First-principles data

Task: estimate the WC result for VW4Ge2Si8 (Fmm2).
Answer: electronic DOS in a window of about ±0.4 eV centered on the Fermi energy 0.242 states/eV per atom

Q: What does DFT-PBEsol give for Nb3Mo3CuAl (R3)?
A: The electronic DOS in a window of about ±0.4 eV centered on the Fermi energy is 1.079 states/eV per atom.